BiIn2Se3I (R3m) by r2SCAN with spin-orbit coupling → linear spin-splitting coefficient at the valence band maximum (r2SCAN) 0.66 eV Å, valley splitting Δv of the valence band edge at the r²SCAN level 0.000 meV
Li₂LuSbS₄ (C2) by r2SCAN with spin-orbit coupling → linear spin-splitting coefficient at the valence band maximum (r2SCAN) 1.59 eV Å, valley splitting Δv of the valence band edge at the r²SCAN level 0.000 meV